DFT results

r2SCAN meta-GGA predicts that a (001)-oriented surface of ScNiC₂ (P4/nmm, No. 129) (terminated by ScC over C) has a surface energy per unit area of 1.75 J/m2. r2SCAN meta-GGA gives a (100)-oriented surface of C15 YFe₂ (Fd3̄m, No. 227) (terminated by a half layer of Fe over Y) a surface energy per unit area of 1.48 J/m2. r2SCAN meta-GGA predicts that a (001)-oriented surface of NbPSe (Immm, No. 71) (terminated by Se over Nb) has a surface energy per unit area of 1.09 J/m2. r2SCAN meta-GGA predicts that a (110)-oriented surface of HoMgSn (I4/mmm, No. 139) (terminated by a half layer of Mg over HoSn) has a surface energy per unit area of 1.01 J/m2. r²SCAN+rVV10 gives a (111)-oriented surface of C₂₄H₃₂CuN₄O₆ (P1̄, No. 2) (terminated by H over a half layer of H, C (out of CH), C (out of CH), H, a half layer of C, C, H, H (out of CH), H (out of CH), C, CO, a half layer of H and C₂H₃ON) a surface energy per unit area of 0.18 J/m2. r2SCAN meta-GGA gives a (112̄0)-oriented surface of Gd₃ScO₆ (R3̄, No. 148) (terminated by a half layer of Gd over O) a surface energy per unit area of 1.66 J/m2. r²SCAN+rVV10 predicts that a (010)-oriented surface of Rb₂AgAsS₄ (P1̄, No. 2) (terminated by Rb over S) has a surface energy per unit area of 0.25 J/m2. r2SCAN meta-GGA gives a (110)-oriented surface of Rb₂ZrMo₃O₁₂ (C2/c, No. 15) (terminated by O (out of RbMoO) over 2 O, RbMo (out of RbMoO) and RbO) a surface energy per unit area of 0.18 J/m2. r²SCAN+rVV10 gives a (011)-oriented surface of BaLaBi₂S₆ (P2₁/c, No. 14) (terminated by S over S) a surface energy per unit area of 0.68 J/m2. r2SCAN meta-GGA gives a (110)-oriented surface of Pa (protactinium) (I4/mmm, No. 139) (terminated by Pa over Pa) a surface energy per unit area of 1.46 J/m2. r2SCAN meta-GGA predicts that a (101)-oriented surface of Eu₂Ge (Pnma, No. 62) (terminated by Ge over Eu) has a surface energy per unit area of 0.81 J/m2. r2SCAN meta-GGA predicts that a (100)-oriented surface of Zn₃Sn₂O₇ (Cmc2₁, No. 36) (terminated by ZnO over O) has a surface energy per unit area of 1.17 J/m2. r2SCAN meta-GGA predicts that a (100)-oriented surface of Y₂MgCu₂ (P4/mbm, No. 127) (terminated by Y over Cu) has a surface energy per unit area of 1.30 J/m2. r2SCAN meta-GGA predicts that a (110)-oriented surface of MgZr₂O₅ (Cmcm, No. 63) (terminated by 2 O over O) has a surface energy per unit area of 0.96 J/m2. r2SCAN meta-GGA predicts that a (103)-oriented surface of Ba₃Sc₂O₆ (I4/mmm, No. 139) (terminated by Ba over 2 O) has a surface energy per unit area of 1.04 J/m2. r2SCAN meta-GGA gives a (100)-oriented surface of Sr₇GeN₆ (Pbcn, No. 60) (terminated by Sr over Sr and N) a surface energy per unit area of 0.87 J/m2.